DFT results

When the (11-20) surface plane of Ta2MnAl3 (P63/mmc) is calculated with r2SCAN, the specific surface energy is 2.1 J/m2.
We ran r2SCAN+U on the (110) surface of MnGeO4 (I41md) and found that its specific surface energy is 1.3 J/m2.